First-principles data

r2SCAN gives rhombohedral RuCo2Ni2 (R-3m) (+1.6% biaxial strain in the (0001) plane) (remark: without LO-TO splitting) a highest Γ-point phonon frequency of 286 cm⁻¹.